{"compound": "gas-phase ion-pair dissociation e⁻ + TiCl3(OSiH3) → TiCl2(OSiH3)⁺ + Cl⁻ + e⁻", "method": "PBE0-D3(BJ)//ωB97X-D3(BJ)", "remark": "not checked against measurements", "thermochemical onset at 0 K [eV]": 8.70}
{"compound": "gas-phase dissociative electron attachment e⁻ + RhCp(C2H4) → Rh(C2H4)⁻ + Cp", "method": "PBE0-D3(BJ)//ωB97X-D3(BJ)", "remark": "not checked against measurements", "thermochemical onset at 0 K [eV]": 2.68}